At the r2SCAN level, B substituting for C (next to 1 Si and 3 Ti) in Ti2SiMoC4 in P3m1 (1 in 16) shows a substitution energy of 2.2 eV.
At the optB86b-vdW+U+SOC level, GdMnSb2O8 in P2 shows a density of states within about 0.4 eV of the Fermi level of 0.121 states/eV per atom, a largest spin moment on one atom of 6.803 μB and a largest orbital moment on one atom, in size of 0.033 μB.
According to vdW-DF-cx, a neutral missing hafnium atom (v_Hf) in a sheet of TaHf2Se6 (27-atom supercell) (remark: doubtful) has a density of states within about 0.4 eV of the Fermi level of 0.324 states/eV per atom.
According to LDA+U, substitutional iron on the hafnium site (Fe_Hf) in t-HfO2 (dopant: Fe, 25%) has a net spin moment of the cell of 4 μB and a largest spin moment on one atom of 3.720 μB.
According to r2SCAN, substitutional chlorine on the oxygen site (Cl_O) (site 3 of 4) in orthorhombic ZnMg5O6 in No. 47 (1 out of 24) has a lattice constant a of 3.024 Å, a lattice constant b of 4.253 Å, a lattice constant c of 9.104 Å, a mean distance from the doped site to its 6 nearest neighbours of 2.350 Å and a change in volume per atom of 4.654 %.
At the BLYP+SOC level, the tetragonal MnSi2 (001) surface in No. 139 (3.7 Å thin film) shows a density of states within about 0.2 eV of the Fermi level of 0.809 states/eV per atom, a largest spin moment on one atom of 2.452 μB and a largest orbital moment on one atom, in size of 0.014 μB.
According to optB88-vdW, a neutral Zn-on-Mg antisite (4-fold site) in Mg5Zn4Al4 in P-1 (26-atom cell) has a density of states within about 0.4 eV of the Fermi level of 0.382 states/eV per atom.
At the r2SCAN level, the (110) surface of TiMo8 in I4/mmm (13.3 Å film) shows a mean distance to the nearest neighbour of 2.675 Å, a distance between the film's outermost nuclei of 11.05 Å and a shortest distance between two atoms of 2.636 Å.
According to vdW-DF2, the (100) surface of Cs2TlVSe4 in I-42m (12.7 Å film) (remark: doubtful: it includes the strain energy of another functional's geometry) has a surface energy of 0.2 J/m2.
According to r2SCAN, a (100)-cut slab of Pt2FeTi (approximately 8 Å in thickness, {110}-oriented with respect to the parent tetragonal axes) (remark: doubtful) has a work function of 4.6 eV.
According to GAM, tetragonal Ce4TeSe3Cl4 in No. 107 has a magnetic moment of 0.3 μB/atom.
At the PBEsol level, Ni substituting for Fe in Zr5FeSb3 in P63/mcm (1 in 4) shows a substitution energy of -0.9 eV.
According to r2SCAN, the zeta-Ti4N3 (11-20) surface (5.9 Å thin film) has a surface energy of 2.9 J/m2.
According to r2SCAN, Tl2MnBr2Cl4 in I4/mmm has a magnetic moment of 0.3 μB/atom.
According to HSE06, CaMgSb in I4/mmm has a density of states within about 0.4 eV of the Fermi level of 0.156 states/eV per atom.
According to HSE06, the tetragonal SnCs2Cl2I2 (100) surface in No. 139 (11.1 Å thin film) has an ionization potential of 5.4 eV.